DFT results

Formula	System	Method	Remark	Mean optical permittivity
Lu+Ta co-substituted ZrO$_2$ with the tetragonal P42/nmc structure (cation-site fractions: 6.25% Lu, 6.25% Ta)	stress-free, one quasi-random Zr28Lu2Ta2O64 cell	HSE06 hybrid DFT	not checked against measurements	4.70